First-principles data

ωB97M-V//ωB97X-D3(BJ) gives the gas-phase dissociative electron attachment e⁻ + SiMe2(OSiMe3)2 → (CH3)3SiOSi(CH3)2OSi(CH2)(CH3)2 + H⁻ (parent molecule: octamethyltrisiloxane) (remark: not checked against measurements) a thermodynamic threshold (T = 0 K) of 3.55 eV.